Calculated properties

Compound  Symmetry  System  Theory  Remark  Result
2H-WS₂  -  -  r²SCAN+rVV10  -  lowest optical phonon frequency at Γ (imaginary shown as negative) 25.20 cm⁻¹
hexagonal PdGe  P6₃/mmc  -  PET-OMAD-S (machine-learned potential)  -  lowest optical phonon frequency at Γ (imaginary shown as negative) 100.2 cm⁻¹
HgCdSSe  Pmm2  -  DFT (PBEsol)  -  lowest optical phonon frequency at Γ (imaginary shown as negative) 29.29 cm⁻¹
monoclinic ordered PbS₀.₅Se₀.₅  P2/m  +2% biaxial strain in the (010) plane  PET-MAD-S 1.6 (machine-learned potential)  -  lowest optical phonon frequency at Γ (imaginary shown as negative) -47.63 cm⁻¹
cubic Cu₂NiIn  F-43m  -  DFT (PBE)  -  lowest optical phonon frequency at Γ (imaginary shown as negative) 138.1 cm⁻¹
monoclinic ordered Zr₀.₁₂₅Ti₀.₈₇₅N  C2/m  -  PET-OMat-S (machine-learned potential)  -  lowest optical phonon frequency at Γ (imaginary shown as negative) 152.2 cm⁻¹
orthorhombic TaMo₆  Fmmm  -  PET-MAD-S 1.6 (machine-learned potential)  -  lowest optical phonon frequency at Γ (imaginary shown as negative) 58.83 cm⁻¹
tetragonal Cd₂SnMgO₄  P4mm  -  DFT (PBE)  -  lowest optical phonon frequency at Γ (imaginary shown as negative) -174.8 cm⁻¹
orthorhombic Ti₂WVO₈  Cmmm  -  DFT (PBEsol)  not the ground state  lowest optical phonon frequency at Γ (imaginary shown as negative) 109.6 cm⁻¹
tetragonal HfTiZr₂O₈  I-42m  -1.5% biaxial strain in the (110) plane  DFT (PBE)  -  lowest optical phonon frequency at Γ (imaginary shown as negative) 79.82 cm⁻¹; mean electronic dielectric constant ε∞ 5.617; orientationally averaged refractive index in the long-wavelength limit 2.370
cubic SrZrO₃  -  -  PET-OMAD-S (machine-learned potential)  -  lowest optical phonon frequency at Γ (imaginary shown as negative) -83.55 cm⁻¹
monoclinic GeCSi₁₀  Cm  -  GFN1-xTB (tight binding)  -  lowest optical phonon frequency at Γ (imaginary shown as negative) 40.56 cm⁻¹